We ran DD-r2SCANH on neutral copper at an interstitial site (Cuᵢ) in PbSr₄O₅ in I4, no. 79 (30-atom cell) (remark: doubtful) and found that its computed largest gap near EF is 1.985 eV. We ran HSEsol+SOC on the (100) surface of IrGa2O6 in Pnnm (9.0 Å film) (remark: doubtful: it includes the strain energy of another functional's geometry) and found that its surface energy σ is 0.79 J/m^2. We ran HSE06 on Tc₂P₃(100) surface in C2/m, no. 12 (15.3 Å film) and found that its work function Φ is 5.25 eV. When a (100) slab of Zn₅Au₂Co (about 8 Å thick (on the ordered crystal's own axes), with Ag for the outermost Au) is calculated with PBEsol, the ⟨dNN⟩ is 2.523 Å, the out-of-plane distance between the outermost atoms is 6.137 Å and the shortest interatomic distance between a substituted site and the remainder of the film is 2.657 Å. When GaVTa in Imma, no. 74 is calculated with r²SCAN, the bulk elastic modulus is 193 GPa. We ran r2SCAN+D3(BJ) on nitrogen at the sulfur position (N_{S}) in VZrS₂Se₂ in P3̄m1, no. 164 (1 in 8) and found that its electronic DOS in a window of about ±0.4 eV centered on the Fermi energy is 0.395 states/eV per atom, its spin polarisation in the vicinity of the Fermi level is 55.06 %, its total spin magnetic moment of the cell is 3.7 Bohr magnetons and its maximum site-projected spin moment is 1.307 Bohr magnetons. We ran r²SCAN on a neutral Ir-on-Al antisite (next to 6 Al, 4 Cu and 3 Ir) in IrAgCu2Al4 in P3m1 (32-atom cell, from the pure elements) and found that its defect formation energy is 1.39 eV. We ran HSE06 on MnWVTi(110) surface in F4̄3m, no. 216 (6.4 Å film) (remark: doubtful: it includes the strain energy of another functional's geometry) and found that its surface energy σ is 2.93 J/m^2.